Computed values

formula, space group, case, method, remark, result
SnGe2SeTe2, P3m1, "(11-20) surface plane, 6.3 Å film", HSE06@PBE, -, EA 4.09 eV
ordered InSb0.25P0.75, P-43m, -, PBEsol, -, K0 58 GPa
rock-salt ScSe, Fm-3m, "(001) surface plane, 5.4 Å film", PBE, doubtful: it includes the strain energy of another functional's geometry, E_surf 0.18 J/m^2
WMo2S3Se3, Cm, "2D sheet, 1 layer", PBE, -, computed band gap 1.61 eV